Computed values

crystal	space group	case	theory	remark	result
hexagonal Y2Co12P7	P-6	substitutional La impurity at the Y site (La_Y) (15-fold site), 1 out of 4	r2SCAN+rVV10	-	density of electronic states g(E) within roughly 0.4 eV on either side of the Fermi level 0.424 states/eV per atom; spin polarization ratio near the Fermi energy 14.65 %; total spin moment ms of the cell 18.35 μ_B; highest spin moment of any atom 1.459 μ_B
orthorhombic In8P7As	Amm2	neutral vacant In site (Va_In) (site 2 of 6), 32 atoms/cell	v2-sregTM	doubtful: the moment doesn't fit the electron count, so bands are partly filled on this k-mesh	total spin moment ms of the cell 0.666 μ_B; highest spin moment of any atom 0.070 μ_B
orthorhombic WAg	Cmme	(100) facet, 7.9 Å thick layer	DFT-r2SCAN	-	surface energy 1.88 J m-2
Ru2PtAl3	-	slab model of the (101) surface, roughly 11 Å in thickness, corresponding to a {310} face of the cubic parent	DFT-r2SCAN	-	work function 3.89 eV
orthorhombic Mn3Ir3Co3Pb2Si	Imm2	-	PBEsol+DMFT	-	maximum dynamically screened moment of a d shell in the paramagnetic state 3.658 μ_B; largest instantaneous d-shell magnetic moment 3.793 μ_B
trigonal Bi2Te	P-3m1	substitutional Sn impurity at the Bi site (Sn_Bi) (site 2 of 3), 1 out of 24	SOGGA	-	calculated electronic gap between occupied and empty levels 0.000 eV
ZrPd14In	P4/mmm	neutral Pd vacancy (site 2 of 5), 32-atom cell	DFT-PBEsol	-	density of electronic states g(E) within roughly 0.4 eV on either side of the Fermi level 1.048 states/eV per atom
D019 Mn3Ga	P63/mmc	substitutional W impurity at the Ga site (W_Ga), 1 out of 6	DFT (LDA)	not the ground state; doubtful: it includes the strain energy of another functional's geometry	substitutional energy 1.12 eV
cubic Mn3Ge	Pm-3m	(311) facet, 5.4 Å thick layer	DFT-HSE06	-	magnetic moment per atom 2.73 μ_B/atom
Ti2PtNiGe2	Pm	neutral Ge vacancy (site 4 of 8), 48-atom cell, from the pure elements	PET-OMAD-S (machine-learned potential)	-	formation energy E_f 3.83 eV
tetragonal NbVCu2Ge4	P4mm	substitutional Mo impurity at the vanadium site (Mo_V), 1 out of 4	vdW-DF3-opt1	doubtful: it includes the strain energy of another functional's geometry	substitutional energy 0.36 eV
trigonal BaPb2S3	P-3m1	substitutional P impurity at the S site (P_S) (next to 3 Ba and 3 Pb), doped with 16.7% phosphorus	N12	doubtful: the moment doesn't fit the electron count, so bands are partly filled on this k-mesh	total spin moment ms of the cell 0.751 μ_B; highest spin moment of any atom 0.131 μ_B
PtNi2Cu5	I4/mmm	(100) surface, 5.4 Å film	HISS	-	calculated energy band gap 0.00 eV
monoclinic Cs2TaF2Br4	C2/m	(110) facet, 12.2 Å thick layer	DFT-r2SCAN	-	calculated energy band gap 0.00 eV
hexagonal Ti4SnBiN2	P-6m2	-	DFT-PBEsol	-	density of electronic states g(E) within roughly 0.4 eV on either side of the Fermi level 0.591 states/eV per atom
orthorhombic Fe2Co3PtNi2	Cmmm	-	DFT-PBEsol	-	longitudinal wave velocity of the polycrystalline aggregate 5.866 km s⁻¹; S-wave velocity of the polycrystalline material 3.152 km s⁻¹; Debye temperature from elastic constants 467.2 K